Computed values

- ZnCd2O3 (Cc): PBEsol average bond length from Cd to its 4 closest atoms 2.188 Å